{"compound": "*AlH(CH3)Cl → *AlH(CH3) + *Cl on Al3Ti(110) (Al-terminated)", "method": "optB88-vdW//rev-vdW-DF2", "remark": "the same calculation in rev-vdW-DF2 missed its lab check; the top lies below the separated reactants or products", "activation barrier relative to the adsorbed reactant [eV]": 0.22, "transition-state level on the energy profile, with the gas-phase reactant as zero [eV]": -1.53}
{"compound": "surface reaction (CH3)3CNH2_ads → CH3C(CH2)(CH3)NH2_ads + H_ads on single-crystal Ru(0001)", "method": "RPBE//rev-vdW-DF2", "activation barrier relative to the adsorbed reactant [eV]": 0.85, "transition-state level on the energy profile, with the gas-phase reactant as zero [eV]": 0.54}